According to r2SCAN+rVV10, Ge on S's site in 2H-WS2 (space group P63/mmc) has a Bader charge of the Ge atom in charge state 0 of 0.07 e, a Bader charge of the Ge atom in charge state -1 of -0.04 e and a Bader charge of the Ge atom in charge state -2 of -0.10 e.